Simulation summary

Compound & System & Method & Remark & Energy of mixing from WMoS4 and WMoTe4 as such sheets [meV/atom] \\
\hline
ordered W$_{0.5}$Mo$_{0.5}$Te$_{0.5}$S$_{1.5}$ & 2D form & hybrid DFT (HSE06) & doubtful: it includes the strain energy of another functional's geometry & 22.66 \\